* NiTi2O2(PO4)2 (P21/c): r2SCAN+U elastic constant (C46) 3.1 GPa
* HfTi2AgN (#123): r2SCAN bulk modulus 171 GPa
* YMg2Sn3 (#65), recoil-free γ-ray resonance absorption by tin-119: r2SCAN mean isomer shift against CaSnO3 or SnO2 2.28 mm/s
* C4H14GaN (#62): r2SCAN+rVV10 mean Bader basin volume (N) 12.6 Å³, mean Bader basin volume (H) 7.7 Å³, mean Bader basin volume (Ga) 16.3 Å³, mean Bader basin volume (C) 8.8 Å³